First-principles data

Crystal, Symmetry, Case, Functional, Remark, Result
"TiO2 (anatase, 16 f.u.) with Ti partially replaced by 1 Al and 1 Sb", -, "most stable configuration found, fully relaxed cell, orthorhombic Pmm2", DD-PBE0 on r²SCAN+rVV10 geometries, not checked against measurements, theoretical bandgap 3.6 eV
dissociation of adsorbed AlHI into adsorbed AlH and an adsorbed I atom on Al-terminated γ-TiAl(110), -, -, optB88-vdW//rev-vdW-DF2, this method puts whole depositions too far uphill, reaction energy at infinite separation of the adsorbed species 0.08 eV
surface obtained by adding 9.1 Br atoms per nm² to bare Cu(111), -, "recoil ejection of Br from the surface, topmost Br, bonded to 1 surface Cu atom, initial velocity along the outward normal, 0.66 nm² supercell, T = 0 K", r²SCAN molecular dynamics, "this method missed its lab check on differences between elements' cohesive energies; from the kinematics of one elastic head-on hit from behind, so not a sputtering threshold", minimum incident He ion energy to reach the recoil threshold 15.9 eV; minimum incident Ne ion energy to reach the recoil threshold 4.49 eV; minimum incident Ar ion energy to reach the recoil threshold 3.25 eV; minimum incident Kr ion energy to reach the recoil threshold 2.89 eV; minimum incident Xe ion energy to reach the recoil threshold 3.07 eV; electron beam energy at the knock-on threshold 96.2 keV
free pair of neutral technetium and thallium atoms, -, "lowest-energy state found, with respect to the isolated atoms", scalar-relativistic Hartree-Fock, not checked against measurements, energy relative to the separated atoms at R = 0.4 Å 7917.5 eV; energy relative to the separated atoms at R = 0.45 Å 5521.2 eV; energy relative to the separated atoms at R = 0.5 Å 3955.6 eV; energy relative to the separated atoms at R = 0.6 Å 2185.3 eV; energy relative to the separated atoms at R = 0.7 Å 1273.6 eV; energy relative to the separated atoms at R = 0.8 Å 754.8 eV
CHNH2 adsorbed on the Al/Ni-terminated NiAl(110) surface, -, -, RPBE//rev-vdW-DF2, the same calculation in rev-vdW-DF2 missed its lab check, "formation energy relative to CH4(g), NH3(g) and H2(g) 2.26 eV"
clean TiN(100) surface, -, "reaction Ru(EtCp)(dmpd) → Ru(EtCp)* + dmpd* (Ru(EtCp)(dmpd) = (2,4-dimethylpentadienyl)(ethylcyclopentadienyl)ruthenium) at a full inhibitor layer of ethanol (bound by EtOH → C2H5O* + ½ H2; 6.7 per nm²), A = 1.78 nm², P = 10 Pa", transition-state theory on r²SCAN+rVV10, "not checked against measurements; a surface atom is drawn up, over an unknown barrier; from a constrained structure, not a true saddle; with estimated vibrations", "log10 of the pre-exponential factor for the reaction from the adsorbed state in s⁻¹ at 250 °C 13.6; log10 k_fwd (k_fwd in s⁻¹, adsorbed reactant) at 250 °C -55.0"
amorphous Si3N4 with 4.3 NH2 and 4.3 NH per 100 Å² of surface, -, "Hf(NO3)4 adsorbed on a full inhibitor layer of acetylacetone (enol) (bound by Hacac + NH2* → C5H7O2* + NH3; 3.4 per nm²), supercell area of 1.16 nm²", transition-state theory on optB88-vdW//r²SCAN+rVV10, not checked against measurements; one patch of a glass that a learned potential made; the slab has a lower form; with estimated vibrations, Arrhenius activation energy of molecular desorption at 250 °C 1.62 eV; log10 of the molecular desorption rate constant in s⁻¹ at 150 °C 1.3; log10 of the molecular desorption rate constant in s⁻¹ at 250 °C 5.0; log10 of the molecular desorption rate constant in s⁻¹ at 350 °C 7.5
α-cristobalite SiO2(101) surface with 4.9 single silanol groups per nm², -, "reacted AlCl (turned into AlClHO (with OH from the slab, on O and Si)), θ = 0.61 nm⁻²", r²SCAN on r²SCAN+rVV10 geometries, other products may be lower, "vacuum level (VL) shift due to the adsorbate, referenced to the adsorbate-free surface 0.01 eV"
cluster of 2 Ag atoms on adsorbate-free Ge(100) in the p(2×2) buckled-dimer reconstruction, -, not reacted with the substrate, rev-vdW-DF2, the same calculation in r2SCAN+rVV10 missed its lab check; an atom lies within the surface, energy of the heaped or upright form less the flat-lying form 0.49 eV
atomistic model 4 of SiO2 on the basal planes of 4H-SiC, -, "added N atom (bonded to 3 C at 1.56 to 1.57 Å; 0.9 Å into the 4H-SiC from the interface at the Si face (0001) of 4H-SiC) at a C dangling bond (backed by three C, a C on a Si site of the top layer) with N in place of the C (charge 0; 0.9 Å into the 4H-SiC from the interface at the Si face (0001) of 4H-SiC) in a stack", r²SCAN ΔSCF on HSE06 geometries, atoms' shifts narrowly missed their lab check; one small model of the interface, "N 1s core-electron binding energy (CEBE) from the 4H-SiC VBM, with one-line calibration to experiment 397.96 eV"
Si4O5N2/Si(001) interface with a nearby nitrogen vacancy, -, "1.9 Å into a-Si4O5N2 from interface 2, 3 Si neighbors (E_F = E_VBM of Si, μ set by N2 molecules)", r2SCAN, one site in one model; not checked against measurements, formation energy (q = -1) 5.97 eV
the reaction Al(N(CH3)2)(C2H5)2* → Al(N(CH3)2)(C2H5)* + C2H5* on Al-terminated Al3Ti(110), -, -, r²SCAN+rVV10//rev-vdW-DF2, this method puts whole depositions too far uphill, reaction energy at infinite separation of the adsorbed species -0.18 eV
bare Ru(0001), -, "surface Ru atom (bonded to 9 Ru, and to Al of the adsorbate; level with the adsorbate-free surface's top heavy atom; one of 2 alike) beside reacted AlMeCl2 (split into CH3AlCl (on Ru) and Cl (on Ru)), coverage 0.99 per nm²", PBEsol ΔSCF on r²SCAN+rVV10 geometries, "its lab check passed, but had no case like this; other products may be lower", Ru 3d5/2 XPS peak position on a Fermi-referenced binding-energy scale calibrated with one measured line 279.48 eV; XPS chemical shift of Ru 3d5/2 from the substrate component -0.51 eV
free pair of neutral fluorine and niobium atoms, -, "lowest-energy state found, with respect to the isolated atoms", scalar-relativistic r²SCAN, not checked against measurements, energy relative to the separated atoms at R = 0.5 Å 754.3 eV; energy relative to the separated atoms at R = 0.6 Å 424.7 eV; energy relative to the separated atoms at R = 0.7 Å 237.0 eV; energy relative to the separated atoms at R = 0.8 Å 133.7 eV; energy relative to the separated atoms at R = 0.9 Å 77.25 eV; energy relative to the separated atoms at R = 1 Å 45.24 eV
TiSi, "Pnma, #62", "isolated [001] wire in vacuum, 0.48 nm in diameter,, 6-atom Ti3Si3 repeat unit", r2SCAN, "partly reconstructed from the ideal cut; magnetic here, unlike the bulk, perhaps spuriously; functionals differ widely on its moments", largest local magnetic moment on any atom 0.86 μB; minimum local magnetic moment (negative if antiparallel to the largest) -0.32 μB; net magnetic moment per 6-atom cell (sum of atomic moments) 1.04 μB
polar orthorhombic (Pca21) Hf0.5Zr0.5O2 with Gd on 3.12% of the cation sites and Ta on 3.12% of the cation sites, -, "stress-free, one quasi-random Hf15Zr15GdTaO64 cell, uniform polarization reversal with oxygen crossing the cation planes, through Pbcm", LDA, not checked against measurements, "polarization reversal barrier 144.1 meV per formula unit; reaction energy of polarization switching, E_final − E_initial, without dopant rearrangement 0.5 meV per formula unit; c-axis spontaneous polarization, half the polarization change on switching 66.7 μC/cm²"
"SiIOCH(CH3)2(a) → SiOCH(CH3)2(a) + I(a) on the Si-terminated (111) face of TiSi2, Strukturbericht C54", -, -, RPBE//rev-vdW-DF2, "no saddle, as the path falls straight to the products", "maximum energy along the proposed reaction path, relative to the adsorbed reactant 0.60 eV"
"otherwise clean silicon(001)-2×1, strained by −3.0% in-plane", -, "reaction Cl* + H* → HCl(g) (recombinative desorption) at the two atoms of one dimer (Si-Cl and Si-H), surface supercell of 2.22 nm²", HSE06-D3(BJ)//r²SCAN+rVV10, not checked against measurements, reaction energy with products at infinite separation 2.79 eV
a-Zn2SiO4, -, "reaction Si-O + H2O → Si-OH + H-O of one molecule with one Si-O bond, reaction at Si in 4-fold O coordination, cleaving a representative 1.65 Å bond to O that is linked to 1 Si and 2 Zn at 117° and 134° to the cleaved bond", r²SCAN+rVV10, "barely checked against measurements; a learned potential made the glass; other bonds change too; probably about 0.2 eV too low, to judge by coupled cluster on molecules; the search is unsure in glasses with a metal; the highest of 2 saddles; includes the molecule's move from another atom, where it may react more easily", ΔE‡ relative to the molecule's lowest minimum beside the bond 2.16 eV
amorphous InGaZnO4, -, "Zn atom (bonded to 4 O at 1.89 to 2.06 Å) (the lower in coupling of 2 such), pristine structure from quench run 4", r2SCAN, such values missed their lab check; a learned potential made the glass, ⁶⁷Zn C_Q -25.4 MHz; asymmetry parameter η of the electric field gradient tensor 0.72
rock salt Al0.67Sc0.33N with Ge on 6.25% of the cation sites and compensating vacancies on 2.08% of the cation sites, -, "stress-free, one quasi-random Al28Sc16Ge3N48 cell", r²SCAN+rVV10, this method missed its lab check, energy referenced to the wurtzite polymorph 119.0 meV per formula unit
an isolated pair of neutral Tc and Cs atoms, -, "lowest electronic state found, head-on collision, by centre-of-mass energy", scalar-relativistic ωB97M-V, not checked against measurements, minimum approach distance at an energy of 1 eV 2.167 Å; minimum approach distance at an energy of 3 eV 1.994 Å; minimum approach distance at an energy of 10 eV 1.768 Å; minimum approach distance at an energy of 30 eV 1.528 Å; minimum approach distance at an energy of 100 eV 1.241 Å; minimum approach distance at an energy of 300 eV 0.979 Å
monoclinic ZrO2, -, "interstitial H atom paired with a Sc-on-Zr substitution, charge 0, C1 symmetry, local vibrational mode: the 2nd highest of 3, a bend or wag of H across its bond to O", PBEsol at r²SCAN's lattice, -, harmonic wavenumber ν̃ 946 cm⁻¹
gas-phase reaction In(tBu)Cl2 → InCl2 + tBu, -, -, a collision-limit estimate on ωB97M-V//PBE0-D3(BJ), not checked against measurements, "upper-bound log10 k(p→∞) at 200 °C, with k in s⁻¹ -4.8; upper-bound log10 k(p→∞) at 300 °C, with k in s⁻¹ -0.6; upper-bound log10 k(p→∞) at 400 °C, with k in s⁻¹ 2.4"